Simulation summary

Crystal & Case & Theory & Remark & Core-level Y 3d5/2 binding-energy shift (relative to the substrate's own line) [eV] \\
\hline
surface-hydroxylated bixbyite-structured Y2O3(111) bearing 3.1 bridge-bonded OH per nm² & surface Y atom (bonded to 6 O, and to O of the adsorbate; 1.5 Å below the adsorbate-free surface's top heavy atom) beside reacted acetic acid (split into C2H3O2 (on Y) and H (on O)), θ = 0.52 nm⁻² & PBEsol ΔSCF on r²SCAN+rVV10 geometries & its lab check passed, but had no case like this; other products may be lower; less sure for a transition metal in a compound & 0.47 \\